When ordered Ge$_{0.5}$Sn$_{0.5}$VC in P3m1 (on the lattice of GeSi2C2Sn) is calculated with r²SCAN, the ⟨d$_{NN}$⟩ is 2.062 Å and the V-site bond distance averaged over the first neighbor shell is 2.007 Å.

We ran HSE on AgGeP in R3m (on the lattice of AgSiP) and found that its ⟨d$_{NN}$⟩ is 2.320 Å and its ⟨d$_{NN}$⟩ (Ge site, 4-fold coordination) is 2.334 Å.

When sulphur dioxide in P2$_1$2$_1$2$_1$ (+3% shear strain between [001] and [010]) is calculated with HSE06+D3, the ⟨d$_{NN}$⟩ is 1.423 Å, the smallest first-neighbour distance of sulfur is 1.422 Å and the longest center-to-vertex distance in the S coordination polyhedron is 1.425 Å.

When zinc-blende BeSe in F-43m (+4.5% shear strain between [001] and [110]) is calculated with r²SCAN, the ⟨d$_{NN}$⟩ is 2.210 Å, the smallest first-neighbour distance of beryllium is 2.210 Å and the longest center-to-vertex distance in the Be coordination polyhedron is 2.267 Å.

We ran r²SCAN on PbGe4C in P3m1 (on the lattice of SnGe4C) and found that its ⟨d$_{NN}$⟩ is 2.268 Å and its ⟨d$_{NN}$⟩ (Pb site, 4-fold coordination) is 2.626 Å.

When Mo5W in P4/mmm (on the lattice of Ta5W) is calculated with r²SCAN, the ⟨d$_{NN}$⟩ is 2.838 Å and the Mo-site bond distance averaged over the first neighbor shell is 2.942 Å.

When CsKS in R-3m (on the lattice of CsRbS) is calculated with GGA-PBEsol, the ⟨d$_{NN}$⟩ is 3.244 Å and the ⟨d$_{NN}$⟩ (K site, 4-fold coordination) is 3.304 Å.

We ran r2SCAN+rVV10 on tantalum tungsten tin sulfide (Ta$_2$WSnS$_8$) in P3m1 (on the lattice of Ta2WSnSe8) and found that its ⟨d$_{NN}$⟩ is 2.526 Å and its ⟨d$_{NN}$⟩ (S site, 3-fold coordination) is 2.526 Å.

When Ag$_2$ZnAsS$_4$ in I$\bar{4}$2m (on the lattice of Cu2ZnAsS4) is calculated with r²SCAN, the ⟨d$_{NN}$⟩ is 2.286 Å and the ⟨d$_{NN}$⟩ (Ag site, 4-fold coordination) is 2.392 Å.

When the Zn-Sc-Zr compound ZnScZr$_2$ in P4mm (on the lattice of MgScZr2) is calculated with r²SCAN, the ⟨d$_{NN}$⟩ is 3.075 Å and the ⟨d$_{NN}$⟩ (Zn site, 12-fold coordination) is 3.094 Å.

We ran r²SCAN on CaLaSi2 in Cmcm (on the lattice of BaLaSi2) and found that its ⟨d$_{NN}$⟩ is 2.838 Å and its ⟨d$_{NN}$⟩ (Ca site, 6-fold coordination) is 3.405 Å.

When silver plumbite in C2/c (+2.4% biaxial strain in the (010) plane, other dimensions held) is calculated with r²SCAN, the ⟨d$_{NN}$⟩ is 2.139 Å, the smallest first-neighbour distance of silver is 2.108 Å and the longest center-to-vertex distance in the Ag coordination polyhedron is 2.122 Å.

We ran r²SCAN on Ca2AuAs in R3m (on the lattice of Ba2AuAs) and found that its ⟨d$_{NN}$⟩ is 3.064 Å.

We ran GGA-PBEsol on the Ti-Fe-Al compound Ti$_3$FeAl$_4$ in P4/mmm (on the lattice of Mn3FeAl4) and found that its ⟨d$_{NN}$⟩ is 2.485 Å and its ⟨d$_{NN}$⟩ (Ti site, 14-fold coordination) is 2.723 Å.

When molybdenum gallium carbide (Mo$_2$GaC) in P6$_3$/mmc (on the lattice of Hf2GaC) is calculated with r²SCAN, the ⟨d$_{NN}$⟩ is 2.400 Å and the ⟨d$_{NN}$⟩ (Mo site, 3-fold coordination) is 2.184 Å.

When CdAg2SnTe4 in I-42m (on the lattice of CuAg2SnTe4) is calculated with r²SCAN, the ⟨d$_{NN}$⟩ is 2.706 Å and the ⟨d$_{NN}$⟩ (Cd site, 4-fold coordination) is 2.764 Å.

We ran GGA-PBEsol on the V-Rh compound VRh in Pmma (on the lattice of CrRh) and found that its ⟨d$_{NN}$⟩ is 2.526 Å and its ⟨d$_{NN}$⟩ (V site, 12-fold coordination) is 2.596 Å.

When zinc indate in Imma (on the lattice of ZnGa2O4) is calculated with r²SCAN, the ⟨d$_{NN}$⟩ is 1.956 Å and the In-site bond distance averaged over the first neighbor shell is 2.001 Å.

We ran r²SCAN on zirconium germanate in Cmmm (+3% biaxial strain in the (001) plane, other dimensions held) and found that its ⟨d$_{NN}$⟩ is 1.980 Å, its smallest first-neighbour distance of zirconium is 2.079 Å and its longest center-to-vertex distance in the Zr coordination polyhedron is 2.196 Å.

We ran r²SCAN on cesium gold sulfide (CsAuS$_2$) in P4/mbm (on the lattice of RbAuS2) and found that its ⟨d$_{NN}$⟩ is 2.638 Å and its ⟨d$_{NN}$⟩ (Cs site, 14-fold coordination) is 3.609 Å.

We ran r²SCAN on ZnSnAs2 in P-4m2 (on the lattice of ZnSnP2) and found that its ⟨d$_{NN}$⟩ is 2.406 Å and its ⟨d$_{NN}$⟩ (As site, 4-fold coordination) is 2.451 Å.

When stannite-type CZTS (+2.25% uniaxial strain along [100], other dimensions held) is calculated with r²SCAN, the ⟨d$_{NN}$⟩ is 2.338 Å, the smallest first-neighbour distance of sulfur is 2.313 Å and the longest center-to-vertex distance in the S coordination polyhedron is 2.454 Å.

When CsCl-type ruthenium monosilicide in Pm$\bar{3}$m (+1.12% shear strain between [110] and [001]) is calculated with r²SCAN, the ⟨d$_{NN}$⟩ is 2.509 Å, the smallest first-neighbour distance of ruthenium is 2.509 Å and the longest center-to-vertex distance in the Ru coordination polyhedron is 2.536 Å.

When Hg6Se2Te3S in C2 is calculated with GGA-PBEsol (remark: doubtful), the ⟨d$_{NN}$⟩ is 2.585 Å, the cell parameter a is 7.328 Å, the b-axis lattice constant is 12.90 Å, the c is 7.525 Å, the lattice parameter β (conventional cell) is 116.3 ° and the ⟨d$_{NN}$⟩ (Hg site, 6-fold coordination) is 3.008 Å.

When the Mo-Pt compound MoPt$_4$ in I4/m (+1% biaxial strain in the (001) plane, other dimensions held) is calculated with r²SCAN, the ⟨d$_{NN}$⟩ is 2.755 Å, the smallest first-neighbour distance of molybdenum is 2.768 Å and the longest center-to-vertex distance in the Mo coordination polyhedron is 2.819 Å.

When Rb2VF4 in I4/mmm (+1% biaxial strain in the (001) plane, other dimensions held) is calculated with HSE, the ⟨d$_{NN}$⟩ is 2.312 Å, the smallest first-neighbour distance of vanadium is 2.086 Å and the longest center-to-vertex distance in the V coordination polyhedron is 2.115 Å.

When AcLaTl$_2$Se$_2$S$_2$ in P2/m (+2.25% shear strain between [010] and [100]) is calculated with r²SCAN, the ⟨d$_{NN}$⟩ is 3.046 Å, the smallest first-neighbour distance of actinium is 2.992 Å and the longest center-to-vertex distance in the Ac coordination polyhedron is 3.108 Å.

We ran r²SCAN on CuAl2-type In2Cu in I4/mcm (+3% shear strain between [001] and [100]) and found that its ⟨d$_{NN}$⟩ is 2.753 Å, its smallest first-neighbour distance of copper is 2.685 Å and its longest center-to-vertex distance in the Cu coordination polyhedron is 2.841 Å.

We ran r²SCAN on ordered AgScS$_{1.5}$Se$_{0.5}$ in C2 (+2% biaxial strain in the (001) plane, other dimensions held) and found that its ⟨d$_{NN}$⟩ is 2.518 Å, its smallest first-neighbour distance of selenium is 2.588 Å and its longest center-to-vertex distance in the Se coordination polyhedron is 2.730 Å.

We ran r²SCAN on the Sr-Cd-Au compound Sr$_2$CdAu in Amm2 (on the lattice of Sr2MgAu) and found that its ⟨d$_{NN}$⟩ is 3.142 Å and its ⟨d$_{NN}$⟩ (Cd site, 2-fold coordination) is 2.876 Å.

We ran r²SCAN on antimony(V) oxide in Fdd2 (+2% biaxial strain in the (001) plane, other dimensions held) and found that its ⟨d$_{NN}$⟩ is 1.918 Å, its smallest first-neighbour distance of antimony is 1.908 Å and its longest center-to-vertex distance in the Sb coordination polyhedron is 1.985 Å.

We ran HSE on ordered Ba$_{0.5}$Ca$_{0.5}$S in R$\bar{3}$m (+1.6% biaxial strain in the (0001) plane, other dimensions held) and found that its ⟨d$_{NN}$⟩ is 3.013 Å, its smallest first-neighbour distance of calcium is 2.961 Å and its longest center-to-vertex distance in the Ca coordination polyhedron is 2.961 Å.